* breaking of the Si-O bond in a cluster model of SiO2, Si(OSiH3)F2-OSiH3, on reaction with OH⁻ in the aqueous phase, associative pathway, 6 additional explicit waters, etchant concentration 1 mol/L: ωB97M-V/SMD//B3LYP-D4 (remark: this method missed its lab check) gas-phase electronic component of the free-energy barrier at 25 °C 74.4 kJ/mol, implicit-solvent correction to the activation free energy at 25 °C -7.7 kJ/mol, ZPE contribution to ΔG‡ at 25 °C -8.0 kJ/mol, thermal enthalpy term ΔH‡_therm of the Gibbs energy of activation at 25 °C -7.7 kJ/mol, entropy term (-TΔS) of the free energy barrier at 25 °C 17.3 kJ/mol
* HF-mediated Si–O bond scission in the SiO2 model cluster Si(OH)2F-OSiH3 in water, with 1 more explicit water and 1 M etchant, adduct-forming associative path: ωB97M-V/SMD//B3LYP-D4 (remark: this method missed its lab check) gas-phase electronic component of the free-energy barrier at 25 °C 17.2 kJ/mol, implicit-solvent correction to the activation free energy at 25 °C -18.8 kJ/mol, ZPE contribution to ΔG‡ at 25 °C 10.1 kJ/mol, thermal enthalpy term ΔH‡_therm of the Gibbs energy of activation at 25 °C -4.8 kJ/mol, entropy term (-TΔS) of the free energy barrier at 25 °C 53.7 kJ/mol
* the aqueous cleavage of the Sn-O bond of Sn(OH)3-OZn(OH)(H2O)2 (a cluster model of an oxide of In, Ga, Zn or Sn, such as IGZO or ITO) by H3PO4, 3 further explicit waters, etchant at 1 mol/L, a path on which the metal first binds the new group: ωB97M-V/SMD//B3LYP-D4 (remark: this method missed its lab check; the metal has fewer neighbors than in many solids, so may react far more easily than its film; the metal may hold too few waters; ωB97M-V's barriers on metals are below measured ones; forms with a further bridge, which can be much lower, were left out) gas-phase electronic component of the free-energy barrier at 25 °C 59.5 kJ/mol, implicit-solvent correction to the activation free energy at 25 °C -16.3 kJ/mol, ZPE contribution to ΔG‡ at 25 °C -0.2 kJ/mol, thermal enthalpy term ΔH‡_therm of the Gibbs energy of activation at 25 °C 0.9 kJ/mol, entropy term (-TΔS) of the free energy barrier at 25 °C -1.8 kJ/mol
* the aqueous oxidation of the Si-Si bond of SiH3-SiH3 (a cluster model of silicon) by HO2⁻, 4 further explicit waters, etchant at 1 mol/L, multistep oxidation: ωB97M-V/SMD//B3LYP-D4 (remark: this method missed its lab check) gas-phase electronic component of the free-energy barrier at 25 °C -51.9 kJ/mol, implicit-solvent correction to the activation free energy at 25 °C 63.8 kJ/mol, ZPE contribution to ΔG‡ at 25 °C 3.7 kJ/mol, thermal enthalpy term ΔH‡_therm of the Gibbs energy of activation at 25 °C 2.5 kJ/mol, entropy term (-TΔS) of the free energy barrier at 25 °C 41.3 kJ/mol
* breaking of the Si-Ge bond in a cluster model of SiGe, Si(GeH3)(OH)F-GeH3, on reaction with OH⁻ in the aqueous phase, associative pathway, 3 additional explicit waters, etchant concentration 1 mol/L: ωB97M-V/SMD//B3LYP-D4 (remark: this method missed its lab check; ωB97M-V's barriers for Ge and SiGe are far above those from measured etch rates) gas-phase electronic component of the free-energy barrier at 25 °C 45.2 kJ/mol, implicit-solvent correction to the activation free energy at 25 °C 3.4 kJ/mol, ZPE contribution to ΔG‡ at 25 °C -11.2 kJ/mol, thermal enthalpy term ΔH‡_therm of the Gibbs energy of activation at 25 °C -4.7 kJ/mol, entropy term (-TΔS) of the free energy barrier at 25 °C 10.7 kJ/mol
* aqueous cleavage of the Si-Si bond of SiH2-Si on an edge of a ten-atom cage cut from silicon and capped with H, as on a (100) face (a cluster model of silicon) by acid hydrolysis with H3O⁺, 3 additional explicit water molecules, 1 M etchant, direct pathway without adduct formation: ωB97M-V/SMD//B3LYP-D4 (remark: this method missed its lab check; probably too high, as the hydronium must stay beside the bond) gas-phase electronic component of the free-energy barrier at 25 °C 162.9 kJ/mol, implicit-solvent correction to the activation free energy at 25 °C -41.5 kJ/mol, ZPE contribution to ΔG‡ at 25 °C -7.6 kJ/mol, thermal enthalpy term ΔH‡_therm of the Gibbs energy of activation at 25 °C -1.8 kJ/mol, entropy term (-TΔS) of the free energy barrier at 25 °C 58.2 kJ/mol
* Si(OH)3-CH2F cluster (modelling a low-k film, as deposited or after a plasma) undergoing Si-C bond cleavage by F⁻ in water, associative pathway, 3 additional explicit waters, etchant concentration 1 mol/L: ωB97M-V/SMD//B3LYP-D4 (remark: this method missed its lab check) gas-phase electronic component of the free-energy barrier at 25 °C -42.6 kJ/mol, implicit-solvent correction to the activation free energy at 25 °C 98.7 kJ/mol, ZPE contribution to ΔG‡ at 25 °C 10.0 kJ/mol, thermal enthalpy term ΔH‡_therm of the Gibbs energy of activation at 25 °C -4.7 kJ/mol, entropy term (-TΔS) of the free energy barrier at 25 °C 65.4 kJ/mol
* the aqueous cleavage of the Ti-O bond of Ti(OH)3-OTi(OH)3 (a cluster model of TiO2) by water, 3 further explicit waters, in pure water, hydrolysis: ωB97M-V/SMD//B3LYP-D4 (remark: this method missed its lab check; the metal has fewer neighbors than in many solids, so may react far more easily than its film; the metal may hold too few waters; ωB97M-V's barriers on metals are below measured ones; forms with a further bridge, which can be much lower, were left out) gas-phase electronic component of the free-energy barrier at 25 °C 59.9 kJ/mol, implicit-solvent correction to the activation free energy at 25 °C -26.8 kJ/mol, ZPE contribution to ΔG‡ at 25 °C 5.3 kJ/mol, entropy term (-TΔS) of the free energy barrier at 25 °C 8.0 kJ/mol
* the aqueous cleavage of the Si-C bond of Si(OH)3-CH3 (a cluster model of a low-k organosilicate) by OH⁻, 6 further explicit waters, etchant at 1 mol/L, associative path: ωB97M-V/SMD//B3LYP-D4 (remark: this method missed its lab check; B3LYP-D4 and ωB97M-V disagree, so the saddle may be misplaced) gas-phase electronic component of the free-energy barrier at 25 °C 80.4 kJ/mol, implicit-solvent correction to the activation free energy at 25 °C 56.5 kJ/mol, ZPE contribution to ΔG‡ at 25 °C -4.6 kJ/mol, thermal enthalpy term ΔH‡_therm of the Gibbs energy of activation at 25 °C -2.5 kJ/mol, entropy term (-TΔS) of the free energy barrier at 25 °C 7.8 kJ/mol
* HCl-mediated Zr–O bond scission in the ZrO2 model cluster Zr(OH)2F-OZr(OH)3 in water, explicit solvation by 3 extra waters, 1 molar etchant in preassociated form, bond from metal to entering group formed first: ωB97M-V/SMD//B3LYP-D4 (remark: this method missed its lab check; the metal has fewer neighbors than in many solids, so may react far more easily than its film; the metal may hold too few waters; ωB97M-V's barriers on metals are below measured ones; forms with a further bridge, which can be much lower, were left out) gas-phase electronic component of the free-energy barrier at 25 °C 25.7 kJ/mol, implicit-solvent correction to the activation free energy at 25 °C 34.8 kJ/mol, ZPE contribution to ΔG‡ at 25 °C -7.3 kJ/mol, thermal enthalpy term ΔH‡_therm of the Gibbs energy of activation at 25 °C -1.8 kJ/mol, entropy term (-TΔS) of the free energy barrier at 25 °C 3.0 kJ/mol
* the aqueous cleavage of the Sc-O bond of Sc(OH)F(H2O)-OSc(OH)2(H2O) (a cluster model of Sc2O3) by H3PO4, 3 further explicit waters, etchant at 1 mol/L, a path on which the metal first binds the new group: ωB97M-V/SMD//B3LYP-D4 (remark: this method missed its lab check; the metal has fewer neighbors than in many solids, so may react far more easily than its film; the metal may hold too few waters; ωB97M-V's barriers on metals are below measured ones; forms with a further bridge, which can be much lower, were left out) gas-phase electronic component of the free-energy barrier at 25 °C 54.7 kJ/mol, implicit-solvent correction to the activation free energy at 25 °C -6.3 kJ/mol, ZPE contribution to ΔG‡ at 25 °C -1.7 kJ/mol, thermal enthalpy term ΔH‡_therm of the Gibbs energy of activation at 25 °C -3.6 kJ/mol, entropy term (-TΔS) of the free energy barrier at 25 °C 7.9 kJ/mol
* the aqueous cleavage of the Ti-N bond of TiF3-NH2 (a cluster model of the oxidised surface of a nitride of Ti) by acid hydrolysis with H3O⁺, 3 further explicit waters, etchant at 1 mol/L, hydrolysis: ωB97M-V/SMD//B3LYP-D4 (remark: this method missed its lab check; the metal has fewer neighbors than in many solids, so may react far more easily than its film; the metal may hold too few waters; ωB97M-V's barriers on metals are below measured ones) gas-phase electronic component of the free-energy barrier at 25 °C 70.3 kJ/mol, implicit-solvent correction to the activation free energy at 25 °C -5.6 kJ/mol, ZPE contribution to ΔG‡ at 25 °C -2.4 kJ/mol, thermal enthalpy term ΔH‡_therm of the Gibbs energy of activation at 25 °C 1.6 kJ/mol, entropy term (-TΔS) of the free energy barrier at 25 °C -3.4 kJ/mol
* breaking of the Ge-O bond in a cluster model of GeO2, Ge(OH)3-OGe(OH)3, on reaction with OH⁻ in the aqueous phase, associative pathway, 2 additional explicit waters, etchant concentration 1 mol/L: ωB97M-V/SMD//B3LYP-D4 (remark: this method missed its lab check) gas-phase electronic component of the free-energy barrier at 25 °C 44.2 kJ/mol, implicit-solvent correction to the activation free energy at 25 °C -6.4 kJ/mol, ZPE contribution to ΔG‡ at 25 °C -4.1 kJ/mol, thermal enthalpy term ΔH‡_therm of the Gibbs energy of activation at 25 °C -0.6 kJ/mol, entropy term (-TΔS) of the free energy barrier at 25 °C 0.2 kJ/mol
* the aqueous oxidation of the Si-C bond of Si(OH)F2-CH2SiH3 (a cluster model of SiC or SiCO) by HO2⁻, 3 further explicit waters, etchant at 1 mol/L, multistep oxidation: ωB97M-V/SMD//B3LYP-D4 (remark: this method missed its lab check; B3LYP-D4 and ωB97M-V disagree, so the saddle may be misplaced; probably too high, as this functional overestimates saddles with a long O-O bond) gas-phase electronic component of the free-energy barrier at 25 °C 162.5 kJ/mol, implicit-solvent correction to the activation free energy at 25 °C -20.8 kJ/mol, ZPE contribution to ΔG‡ at 25 °C -15.7 kJ/mol, thermal enthalpy term ΔH‡_therm of the Gibbs energy of activation at 25 °C 3.2 kJ/mol, entropy term (-TΔS) of the free energy barrier at 25 °C -7.5 kJ/mol
* Si–N scission by H3PO4(aq) at SiF2-NH in cyclo-SiF2NH(SiH2NH)3 (Si3N4 cluster model), associative pathway, 3 additional explicit waters, etchant concentration 1 mol/L: ωB97M-V/SMD//B3LYP-D4 (remark: this method missed its lab check; ωB97M-V's Si-N barriers are far below those from measured etch rates) gas-phase electronic component of the free-energy barrier at 25 °C -84.7 kJ/mol, implicit-solvent correction to the activation free energy at 25 °C 66.1 kJ/mol, ZPE contribution to ΔG‡ at 25 °C 8.0 kJ/mol, thermal enthalpy term ΔH‡_therm of the Gibbs energy of activation at 25 °C -2.5 kJ/mol, entropy term (-TΔS) of the free energy barrier at 25 °C 62.4 kJ/mol
* aqueous-phase attack of the H2PO4⁻ ion that cleaves the Si–N bond of Si(NH2)(OH)2-N(SiH3)2 (a cluster representing silicon nitride), associative pathway, 3 additional explicit waters, etchant concentration 1 mol/L: ωB97M-V/SMD//B3LYP-D4 (remark: this method missed its lab check; probably overstates the barrier, as another protonated group would leave first; ωB97M-V's Si-N barriers are far below those from measured etch rates) gas-phase electronic component of the free-energy barrier at 25 °C 85.5 kJ/mol, implicit-solvent correction to the activation free energy at 25 °C -43.9 kJ/mol, ZPE contribution to ΔG‡ at 25 °C -3.5 kJ/mol, thermal enthalpy term ΔH‡_therm of the Gibbs energy of activation at 25 °C -2.0 kJ/mol, entropy term (-TΔS) of the free energy barrier at 25 °C 3.7 kJ/mol
* rupture of the Si-O bond of Si(OH)2-O in cyclic Si(OH)2O(SiH2O)3 by H3PO4 with H3O⁺ in water, Si(OH)2O(SiH2O)3 serving as a cluster model of SiO2, 3 additional explicit water molecules, 1 M preassociated etchant, associative pathway: ωB97M-V/SMD//B3LYP-D4 (remark: this method missed its lab check) gas-phase electronic component of the free-energy barrier at 25 °C -34.4 kJ/mol, implicit-solvent correction to the activation free energy at 25 °C 29.6 kJ/mol, ZPE contribution to ΔG‡ at 25 °C 7.4 kJ/mol, thermal enthalpy term ΔH‡_therm of the Gibbs energy of activation at 25 °C -4.5 kJ/mol, entropy term (-TΔS) of the free energy barrier at 25 °C 71.9 kJ/mol
* aqueous cleavage of the Si-H bond of Si-H at a corner of a ten-atom cage cut from silicon and capped with H, as on a (111) face (a cluster model of silicon) by HF with H3O⁺, extra explicit H2O: 3, etchant: 1 mol/L, preassociated, pathway: direct, no adduct: ωB97M-V/SMD//B3LYP-D4 (remark: this method missed its lab check) gas-phase electronic component of the free-energy barrier at 25 °C 111.4 kJ/mol, implicit-solvent correction to the activation free energy at 25 °C -22.1 kJ/mol, ZPE contribution to ΔG‡ at 25 °C 0.9 kJ/mol, thermal enthalpy term ΔH‡_therm of the Gibbs energy of activation at 25 °C 3.2 kJ/mol, entropy term (-TΔS) of the free energy barrier at 25 °C 49.7 kJ/mol
* water-induced Sc–O bond scission in aqueous ScCl2(H2O)-OSc(OH)2(H2O) (a molecular model of Sc2O3), +3 explicit H2O, pure H2O, hydrolysis: ωB97M-V/SMD//B3LYP-D4 (remark: this method missed its lab check; the metal has fewer neighbors than in many solids, so may react far more easily than its film; the metal may hold too few waters; ωB97M-V's barriers on metals are below measured ones; forms with a further bridge, which can be much lower, were left out) gas-phase electronic component of the free-energy barrier at 25 °C 95.1 kJ/mol, implicit-solvent correction to the activation free energy at 25 °C -41.4 kJ/mol, ZPE contribution to ΔG‡ at 25 °C 1.0 kJ/mol, thermal enthalpy term ΔH‡_therm of the Gibbs energy of activation at 25 °C -5.3 kJ/mol, entropy term (-TΔS) of the free energy barrier at 25 °C 11.0 kJ/mol
* Si-N hydrolysis step in acidic wet etching of SiCN (modeled by the SiF3-NHCH3 cluster) with aqueous H3O⁺, associative pathway, 3 additional explicit waters, etchant concentration 1 mol/L: ωB97M-V/SMD//B3LYP-D4 (remark: this method missed its lab check; probably too high, as the hydronium must stay beside the bond; ωB97M-V's Si-N barriers are far below those from measured etch rates) gas-phase electronic component of the free-energy barrier at 25 °C 59.0 kJ/mol, implicit-solvent correction to the activation free energy at 25 °C 29.0 kJ/mol, ZPE contribution to ΔG‡ at 25 °C -13.8 kJ/mol, thermal enthalpy term ΔH‡_therm of the Gibbs energy of activation at 25 °C 4.1 kJ/mol, entropy term (-TΔS) of the free energy barrier at 25 °C -12.3 kJ/mol
* the aqueous cleavage of the Si-Sb bond of Si(OH)3-SbH2 (a cluster model of antimony-doped silicon) by OH⁻, 3 further explicit waters, etchant at 1 mol/L, associative path: ωB97M-V/SMD//B3LYP-D4 (remark: this method missed its lab check) gas-phase electronic component of the free-energy barrier at 25 °C 36.1 kJ/mol, implicit-solvent correction to the activation free energy at 25 °C 11.6 kJ/mol, ZPE contribution to ΔG‡ at 25 °C -2.6 kJ/mol, thermal enthalpy term ΔH‡_therm of the Gibbs energy of activation at 25 °C -3.4 kJ/mol, entropy term (-TΔS) of the free energy barrier at 25 °C 9.6 kJ/mol
* HF/H3PO4 cleavage of the Si-O bond in Si(OH)2F-OH in water, 3 additional explicit water molecules, 1 M preassociated etchant, associative pathway: ωB97M-V/SMD//B3LYP-D4 (remark: this method missed its lab check) gas-phase electronic component of the free-energy barrier at 25 °C -75.9 kJ/mol, implicit-solvent correction to the activation free energy at 25 °C 49.6 kJ/mol, ZPE contribution to ΔG‡ at 25 °C 11.7 kJ/mol, thermal enthalpy term ΔH‡_therm of the Gibbs energy of activation at 25 °C -5.0 kJ/mol, entropy term (-TΔS) of the free energy barrier at 25 °C 63.6 kJ/mol